Computed values

According to r2SCAN, LaAl(PO4)2 in P-3, trigonal has a shortest P–O distance of 1.53 Å, a shortest Al–O distance of 1.87 Å and a shortest La–O distance of 2.65 Å.
At the r2SCAN level, BaPtGe in P213 shows a shortest Pt–Ge distance of 2.44 Å and a shortest Ba–Pt distance of 3.19 Å.
At the r2SCAN level, Ti7In3 in C2/m, monoclinic shows a shortest Ti–Ti distance of 2.82 Å and a shortest Ti–In distance of 2.88 Å.
According to r2SCAN+rVV10, Ba3As2S8 in P2_1/c, monoclinic has a shortest As–S distance of 2.16 Å and a shortest Ba–S distance of 3.17 Å.
According to r2SCAN+rVV10, C12H11ClN2O3 in P21 has a shortest C–Cl distance of 1.74 Å.
At the r2SCAN level, LiBH3 in C2/m, monoclinic shows a shortest B–H distance of 1.23 Å and a shortest Li–H distance of 2.00 Å.
At the r2SCAN level, ScRhCuZn in F-43m, cubic shows a shortest Rh–Zn distance of 2.67 Å, a shortest Sc–Cu distance of 2.67 Å and a shortest Sc–Rh distance of 2.67 Å.
According to r2SCAN+U, FeSnF4 in P2_1/c, monoclinic has a shortest Fe–F distance of 1.98 Å and a shortest Sn–F distance of 2.35 Å.
At the r2SCAN+rVV10 level, C9H10NO9Tb in P-1, triclinic shows a shortest Tb–O distance of 2.27 Å.
According to r2SCAN, LiCm2RuO6 in P2_1/c, monoclinic has a shortest Ru–O distance of 1.95 Å, a shortest Li–O distance of 2.04 Å and a d_NN(Cm–O) of 2.31 Å.
According to r2SCAN, AgNb(AsO4)2 in P-3m1 has a shortest As–O distance of 1.63 Å, a shortest Nb–O distance of 1.96 Å and a shortest Ag–O distance of 2.64 Å.
At the r2SCAN level, CsAl3P6O20 in Aea2 shows a shortest P–O distance of 1.48 Å, a shortest Al–O distance of 1.72 Å and a shortest Cs–O distance of 3.05 Å.
At the r2SCAN level, NiRh6Ir2 in P-1, triclinic shows a shortest Ni–Ir distance of 2.64 Å, a shortest Ni–Rh distance of 2.64 Å and a shortest Rh–Rh distance of 2.64 Å.
At the r2SCAN level, CaMg8Ni4 in I4/mmm, tetragonal shows a shortest Mg–Ni distance of 2.68 Å and a shortest Ca–Mg distance of 3.09 Å.
According to r2SCAN+U, Cs2Pu3O6 in C2/m, monoclinic has a shortest Pu–O distance of 2.24 Å and a shortest Cs–O distance of 3.13 Å.
At the r2SCAN level, Nb3Zn3N in Fd-3m, cubic shows a shortest Nb–N distance of 2.16 Å and a shortest Zn–Zn distance of 2.51 Å.